Neutral interstitial oxygen (O_i) in ScIn2Ga2N5 (R3m, No. 160) (30-atom cell) was studied in DFT-r2SCAN, where its largest shift of a host atom equals 0.519 Å. Within r2SCAN+rVV10, neutral interstitial helium (He_i) in GeC (P6_3/mmc, No. 194) (36-atom cell) is found to have a largest shift of a host atom of 0.394 Å. Within DFT-r2SCAN, a neutral Ni vacancy (12-fold site) in Sc3Ni7B2 (C2/m) (36-atom cell) is found to have a largest shift of a host atom of 0.457 Å. Within r2SCAN+D3(BJ), a neutral native sulfur interstitial (S_i) in TiSn3S6Se2 (P-3m1, No. 164) (36-atom cell) is found to have a largest shift of a host atom of 0.622 Å. A neutral native strontium interstitial (Sr_i) in Sr2Pd4SnSb3 (P-4m2, No. 115) (30-atom cell) was studied in DFT-r2SCAN, where its largest shift of a host atom equals 2.622 Å. A neutral native calcium interstitial (Ca_i) in Ca9In4N (P-1, No. 2) (28-atom cell) was studied in DFT-r2SCAN, where its largest shift of a host atom equals 0.893 Å. Within DFT-r2SCAN, neutral interstitial lithium (Li_i) in Pb5CdS3Se3 (Pmm2, No. 25) (24-atom cell) is found to have a largest shift of a host atom of 0.349 Å. Within DFT-r2SCAN, a neutral native lanthanum interstitial (La_i) in La2Pd4Zn3In (P-4m2, No. 115) (30-atom cell) is found to have a largest shift of a host atom of 1.033 Å.